BSe (boron monoselenide) (R-3m) by DD-RSH-CAM with spin-orbit coupling => calculated bandgap energy 3.28 eV
GaBa3N3 (P63/m) by HSE06 => calculated bandgap energy 1.17 eV
Be7ZnCd8O16 (I-4) by r2SCANh => calculated bandgap energy 2.49 eV
Li2PdBr4 (lithium tetrabromopalladate(II)) (C2/m) by HSE06 => calculated bandgap energy 1.84 eV
HgSiN2 (Pna21) by HSE06 => calculated bandgap energy 1.69 eV
Rb4BiInI10O30 (C2) by r2SCANh => calculated bandgap energy 4.37 eV
TiY8Si7O28 (P1), no spin by r2SCAN => calculated bandgap energy 4.96 eV
FeAl2O4 (iron(II) aluminate) (I41/amd) by HSE06 => calculated bandgap energy 3.42 eV
α-tetraphosphorus pentasulfide by HSE06 => calculated bandgap energy 3.18 eV
Sc6AsS3 (P21/m) by HSE06 => calculated bandgap energy 0.00 eV
Ti2GeO6 (P42/mnm) by HSE06 => calculated bandgap energy 2.98 eV
ZrO2 (zirconium dioxide) (Pca21) by HSE06 => calculated bandgap energy 5.49 eV; vs experiment: ZrO2 (phase not stated): band gap = 5.7 eV (approximate)
InLa3Te6 (Pnnm) by HSE06 => calculated bandgap energy 0.84 eV
Zr27SbTe26 (P-6m2), no spin by r2SCAN => calculated bandgap energy 0.00 eV
SnPb3Te4 (Pm-3m) by r2SCAN+rVV10 (remark: without spin-orbit coupling) => calculated bandgap energy 0.20 eV
Fe9Sc2Ho (R-3m) by r2SCAN (remark: 4f levels left out) => calculated bandgap energy 0.00 eV